First-principles data

[r2SCAN+rVV10] BaTl3 (P63/mmc): atomic volume = 32.3 Å^3/atom